Simulation summary

La2ZnPdO6 [P21/c], interstitial O, in equilibrium with the phases into which the crystal would decompose by r2SCAN with HSE06 band edges (remark: further charges may be stable) => formation energy at the VBM for charge state 0 2.67 eV, formation energy at the VBM for charge state -1 5.83 eV, formation energy at the VBM for charge state -2 8.49 eV
ordered Hg₀.₁₂₅Cd₀.₈₇₅Te [F-43m], Cd vacancy diffusion, ion charge: 2, path: the easiest by HSE06 on a learned potential's paths => activation energy for migration 1.10 eV